| crystal | symmetry | system | functional | remark | result |
|---|---|---|---|---|---|
| Al(N,N'-diisopropylacetamidinate)(CH3)2* → Al(CH3)2* + N,N'-diisopropylacetamidinate* on Al-terminated NiAl(100) | - | iPr-amd: N,N'-diisopropylacetamidinate | harmonic transition-state theory on optB88-vdW//rev-vdW-DF2 | the same calculation in rev-vdW-DF2 missed its lab check on barriers | decadic logarithm of the forward rate coefficient in s⁻¹ at 200 °C 7.7; decadic logarithm of the forward rate coefficient in s⁻¹ at 300 °C 8.7; decadic logarithm of the forward rate coefficient in s⁻¹ at 400 °C 9.4; log₁₀(k_−1/s⁻¹), reverse step, per site with θ = 1 for each reacting adsorbate, T = 300 °C 2.6; log10 of the reactive sticking coefficient at 300 °C 0.0 |
| near-interfacial H_i defect in an a-La2O3/a-SiO2 stack | - | distance to interface 1 = 4.0 Å, in a-La2O3, CN(O) = 1 at q = +2, CN(La) = 2 at q = -1 | HSE06 hybrid DFT | one site in one model; its depth differs with its charge | M_tot (spin) for charge state -1 0.00 μ_B; minimum bond length at the H atom (H–La bond), charge state -1 2.537 Å; partial charge of the hydrogen atom from intrinsic atomic orbitals, charge state -1 -0.33 e |
| ordered Ga0.5Al0.5Sb | P-4m2 | P atom occupying a Sb lattice site (P_Sb), ordered alloy, chemical potentials referenced to the elemental phases | HSE06 hybrid DFT | not checked against measurements | formation energy for EF in the middle of the band gap -0.38 eV; thermodynamically stable charge state at EF = E_VBM + Eg/2 0.00 e; defect formation energy at the valence band maximum (q = 0) -0.38 eV |
| ordered Hf0.5Zr0.5O2 | Pc | Sr atom occupying a Hf lattice site (Sr_Hf), μ_tot(q = 0) = 0 μB, μ_tot(q = -1) = 1 μB | r2SCAN meta-GGA | one charge is never the lowest (negative U); such values missed their lab check | effective vibrational quantum ħΩ at charge 0 along the generalized coordinate Q between charge states 0 and -1 33 meV; effective vibrational quantum ħΩ at charge -1 along the generalized coordinate Q between charge states 0 and -1 22 meV |
| cubic BAs | - | C–C defect pair (C_As–C_As), charge 0, Cs symmetry, atom: the defect's C with the shorter distance to its nearest B, with 4 B as neighbours | r2SCAN meta-GGA | the structure may be metastable in r2SCAN; a nearby empty level may soften the modes too much; further local modes may be missing | single-atom spring constant k_max along the stiffest direction with all other atoms clamped 26.1 eV/Å²; self-force constant along the middle principal axis with the rest of the lattice frozen 18.0 eV/Å²; lowest eigenvalue of the single-atom Hessian (all other atoms frozen) 11.4 eV/Å² |
| oxidation of the Ge–Si bond in SiGe (modeled by the cluster GeH(SiH3)(OH)-SiH3) by H2O2 combined with HF in aqueous solution | - | +3 explicit H2O, [preassociated etchant] = 1 M, stepwise oxidation | r²SCAN-D4/SMD//B3LYP-D4 | this method missed its lab check; the change with temperature is unreliable; ωB97M-V's barriers for Ge and SiGe are far above those from measured etch rates | log10 of the reaction rate per bond in 1/s from the Eyring equation at 80 °C with the preassociated etchant complex at 1 M 2.4 |
| Ni | Fm-3m | freestanding 0.8-nm-thick (111)-oriented thin film, conduction along [1-21] at 300 K, 4 atomic planes thick | r²SCAN on rescaled PBEsol geometries | not checked against measurements | G_ball/W (ΔEF = -0.2 eV) 14.6 G₀/nm; G_ball/W (ΔEF = -0.1 eV) 14.6 G₀/nm; G_ball/W (ΔEF = +0.1 eV) 16.2 G₀/nm; G_ball/W (ΔEF = +0.2 eV) 16.4 G₀/nm |
| tetragonal SrTiO3 | I4/mcm | Re on Ti's site, net spin 1 μB at charge +2 and 2 μB at charge +1 | HSE06 hybrid DFT | depends on the cell's size; may include a distortion of the host itself; such energies were too low in their lab check | photon energy of vertical emission on electron capture at charge +2, if radiative 0.11 eV; vertical photoionisation energy for electron release from charge state +1 1.96 eV; classical (Franck-Condon) emission energy for radiative hole capture at charge +1 1.39 eV; vertical valence-band-to-defect transition energy, initial charge +2 3.24 eV |
| a free-standing (101) film of 6 cation layers cut from anatase (I41/amd) TiO2 | - | 2×1 cell, bare, doped with 1 N for O and 1 F for O per 39 Å² cell, dopants in the middle layers | r²SCAN+rVV10 | not checked against measurements; the k-mesh can miss a band edge | IP (average of both sides) 7.42 eV; EA (average of both surfaces) 5.04 eV; calculated band gap (counting any surface states) 2.39 eV |
| defect complex of N_O and H near the interface of amorphous Al2O3 on amorphous InGaZn4O7 | - | z = 2.2 Å into amorphous InGaZn4O7, with z = 0 at interface 1 | r2SCAN meta-GGA | one site in one model; a metastable level in HSE06; the glass itself may hold the carrier; the passivant doesn't stay bonded at the defect; includes a wider rearrangement of the stack; an unsure charge correction; the same calculation in HSE06 missed its lab check | Fermi level above the amorphous InGaZn4O7 VBM at which charge states +4 and +3 have equal formation energy 0.52 eV |
| aqueous-phase oxidation of SiH(GeH3)2-GeH3 (a cluster representing SiGe) at the Si-Ge bond by the ClO⁻ ion | - | extra explicit H2O: 3, etchant: 1 mol/L, reaction type: multistep oxidation | ωB97M-V/SMD//B3LYP-D4 | this method missed its lab check | Gibbs free energy of the reactant complex relative to the separated reactants at 25 °C 27.5 kJ mol⁻¹; ΔG of TS1 for Si-O bond formation at 25 °C with respect to the separate reactants 46.8 kJ mol⁻¹; ΔG(INT) vs. separated reactants (adduct, 25 °C) 44.5 kJ mol⁻¹; relative Gibbs free energy of transition state 2 vs. separated reactants, Ge–O bond forming, Si–Ge and O–Cl bonds breaking, at 25 °C 65.6 kJ mol⁻¹; free energy of the product complex with respect to the isolated reactants at 25 °C -367.7 kJ mol⁻¹ |
| adsorbate-free β-Si3N4(0001) | - | Si atom (bonded to H and 3 Cl, and to N of the surface) of intact adsorbed SiHCl3, adsorbed at a surface density of 0.67 × 10¹⁴ per cm² | r²SCAN on r²SCAN+rVV10 geometries | the surface is metastable, as it has a lower form; at best metastable, as a reacted form is lower; less sure, as electrons probably drifted into a level that the hole pulls down | final-state Bader charge of Si, including the core-hole charge 2.05 e; extra electrons in the adsorbate's Bader volumes with the core hole relative to the ground state (overestimate of charge transfer) 0.57 |